crystal & symmetry & system & functional & remark & result & lab value \\
\hline
CdNa2O4Pb & I-42m, #121 & - & LDA & - & volume 16 Å³ per atom & - \\
Cd3Mg & I4/mmm, #139 & - & r2SCAN & - & calculated band gap 0.0 eV & Cd3Mg (DO_19, P63/mmc): band gap = 0 eV (a metal, no gap) \\
RbN3 & R-3m & - & SG4 & - & volume 24 Å³ per atom & - \\
Ba2Br2MgS2 & I4/mmm, #139 & - & PBEsol & - & energy of formation -2.1 eV per atom & - \\
H4Mg2Pd & I4/mmm, #139 & - & HSE06 & doubtful: it includes the strain energy of another functional's geometry & energy of formation -0.3 eV per atom & - \\
Al3Ir2Rh & Cmmm, #65 & -1% isotropic strain within the (001) plane & SCAN+rVV10 & - & energy relative to the unstrained cell 3.636 meV/atom; mean in-plane stress, positive in tension -4.218 GPa & - \\
Ge3S8Sn & P1, #1 & - & r2SCAN & doubtful: two programs disagree under PBEsol & hole mass (harmonic mean over directions) 1.851 m_e & - \\
tin monoarsenide & P63/mmc, #194 & - & MS1 & - & density of states within about 0.2 eV of the Fermi level 0.265 states/eV per atom & - \\